DFT results

ZnCaBaSb2 [Cmc21] (on the lattice of BaCaZnBi2) was studied in GGA-PBEsol (remark: doubtful: the gap is so narrow that the bands may be crossed or inverted), where its calculated band gap equals 0.1 eV. CuRh2V [Ama2] was studied in r2SCAN meta-GGA, where its density of states within about 0.2 eV of the Fermi level equals 0.494 states/eV per atom.